V₄Co₂N [Fd-3m] / r²SCAN / 11 component of the elastic stiffness tensor in Voigt notation 408 GPa / 12 component of the elastic stiffness tensor in Voigt notation 156 GPa / 44 component of the elastic stiffness tensor in Voigt notation 121 GPa
Y₂Cu₅Zn₅ [Pmmm] / r²SCAN / 44 component of the elastic stiffness tensor in Voigt notation 48.0 GPa / 55 component of the elastic stiffness tensor in Voigt notation 54.1 GPa / 66 component of the elastic stiffness tensor in Voigt notation 49.8 GPa